DFT results

| formula | space group | case | theory | result |
|---|---|---|---|---|
| FeCo2Sn | P4/mmm | +1.6% (001) biaxial strain, out-of-plane dimension fixed | GGA-PBEsol | mean nearest-neighbour distance 2.587 Å; minimum distance from Fe to its nearest neighbors 2.587 Å; longest Fe–X distance (X = first-shell neighbor) 3.125 Å |
| Sn7SSe5Te | R3m | with the lattice vectors of Pb7SSe5Te | r²SCAN | mean nearest-neighbour distance 2.918 Å; ⟨d⟩ from the Sn site to its 6 NNs 3.113 Å |